DFT results

r2SCAN+D3(BJ) predicts that Ga2Cd2S5 (P-3m1, #164) (lattice parameters set to Mg2Ga2S5 values) (remark: without LO-TO splitting) has an ω_max(Γ) of 478 cm-1.
DFT (PBEsol) predicts that InLiRbCsH6 (P3m1, #156) ((0001) in-plane biaxial strain of +1.6%) (remark: without LO-TO splitting) has an ω_max(Γ) of 1319 cm-1.